DFT results

crystal & symmetry & system & method & remark & result \\
\hline
tetragonal Ga3CuPd4Sr2 & P-4m2, No. 115 & Zn on the Pd site (site 1 of 3), doped with 25% zinc & DFT (PBEsol) & - & DOS within ~0.4 eV of EF 0.469 states/eV per atom \\
hexagonal CuAuBa & P-6m2, No. 187 & - & SG4 & doubtful & DOS within ~0.4 eV of EF 0.400 states/eV per atom \\
tetragonal AlMoTi2 & P4/mmm, No. 123 & neutral Mo monovacancy, 32-atom supercell & DFT (PBEsol) & - & DOS within ~0.4 eV of EF 0.771 states/eV per atom \\
tetragonal ordered Fe3Sn0.5Si0.5 & P4/mmm, No. 123 & Ge on the Sn site, 1 out of 4 & r2SCAN meta-GGA & - & DOS within ~0.4 eV of EF 0.714 states/eV per atom; spin polarisation of the electronic states near the Fermi level -43.17 %; M_tot per cell 53.46 μ_B; highest spin magnetic moment among all atomic sites 2.701 μ_B \\
orthorhombic ordered Sc3Te0.5Se0.5 & Amm2, No. 38 & - & LAK & - & DOS within ~0.4 eV of EF 0.909 states/eV per atom \\
triclinic Pd5Se2 & P-1, No. 2 & P on the Se site, 1 out of 8 & HSE06 hybrid DFT & - & DOS within ~0.4 eV of EF 0.389 states/eV per atom \\
TiSi2NbC4 & P3m1 & - & MS0 & - & DOS within ~0.4 eV of EF 0.253 states/eV per atom \\
B2 InPd & - & Hf on the In site, 1 out of 16 & DFT (PBEsol) & - & DOS within ~0.4 eV of EF 0.385 states/eV per atom \\
Zn12In & C2/m & neutral In-on-Zn antisite (site 3 of 3), 26-atom cell & DFT-LDA & - & DOS within ~0.4 eV of EF 0.295 states/eV per atom \\
tetragonal W5NbTa2 & P-4m2, No. 115 & Sc on the Nb site, 1 out of 4 & HSE06 hybrid DFT & - & DOS within ~0.4 eV of EF 0.526 states/eV per atom \\
monoclinic MoTaS3Se & Cm, No. 8 & Cl on the S site (site 1 of 3), 1 out of 18 & rVV10 & - & DOS within ~0.4 eV of EF 0.484 states/eV per atom \\
hexagonal Ga3Zn3Mg10 & P-62m, No. 189 & - & HSE06 hybrid DFT & - & DOS within ~0.4 eV of EF 0.308 states/eV per atom \\
Ti10SiGe & C2/m & - & r2SCAN+D3(BJ)-ATM+SOC & - & DOS within ~0.4 eV of EF 1.127 states/eV per atom; mixing enthalpy with respect to Cmmm Ti5Si and Cmmm Ti5Ge 0.887 meV/atom \\
trigonal CuLi2As & P-3m1, No. 164 & Na on the Li site, 1 out of 36 & HSE06 hybrid DFT & - & DOS within ~0.4 eV of EF 0.033 states/eV per atom \\
Nb4MoCN4 & P3m1 & neutral Mo vacancy, 40-atom cell & HSE06 hybrid DFT & - & DOS within ~0.4 eV of EF 0.217 states/eV per atom \\
orthorhombic Ga2IrZr & Cmcm, No. 63 & neutral Ga-on-Ir antisite defect, 32-atom supercell & HISS & - & DOS within ~0.4 eV of EF 0.207 states/eV per atom \\